{"formula": "BaLa₂Ta₂N₆", "sg": "I4/mmm", "case": "(001) facet", "xc": "r2SCAN meta-GGA", "surface energy per unit area [J m-2]": 0.90}
{"formula": "ZrNiPb", "sg": "F-43m", "case": "(100) facet, no spin", "xc": "r2SCAN meta-GGA", "surface energy per unit area [J m-2]": 1.75}
{"formula": "LaCo₂GeN", "sg": "Cmcm", "case": "(112) facet", "xc": "r2SCAN meta-GGA", "surface energy per unit area [J m-2]": 1.11}
{"formula": "Zr₃Cr₂Ga₆", "sg": "Pmmn", "case": "(012) facet", "xc": "r2SCAN meta-GGA", "surface energy per unit area [J m-2]": 1.71}
{"formula": "(H₃O)I", "sg": "R3m", "case": "(0001) facet", "xc": "r²SCAN+rVV10", "surface energy per unit area [J m-2]": 0.16}
{"formula": "Gd₃Co₂Ge₄", "sg": "C2/m", "case": "(20-3) facet", "xc": "r2SCAN meta-GGA", "surface energy per unit area [J m-2]": 1.14}
{"formula": "GdVO₄", "sg": "I4₁/amd", "case": "(310) facet", "xc": "r2SCAN meta-GGA", "surface energy per unit area [J m-2]": 0.77}
{"formula": "BaW₂O₆", "sg": "C2/m", "case": "(111) facet", "xc": "r2SCAN meta-GGA", "surface energy per unit area [J m-2]": 0.63}
{"formula": "MgCdSi₂P₄", "sg": "I-4", "case": "(102) facet", "xc": "r2SCAN meta-GGA", "surface energy per unit area [J m-2]": 0.88}
{"formula": "FePd₅", "sg": "Cmmm", "case": "(001) facet", "xc": "r2SCAN meta-GGA", "surface energy per unit area [J m-2]": 1.77}
{"formula": "MnGaSi", "sg": "P4/nmm", "case": "(111) surface", "xc": "r2SCAN meta-GGA", "surface energy per unit area [J m-2]": 1.21}
{"formula": "Y₃ZnIn₂", "sg": "P-3m1", "case": "(01-14) facet", "xc": "r2SCAN meta-GGA", "surface energy per unit area [J m-2]": 1.02}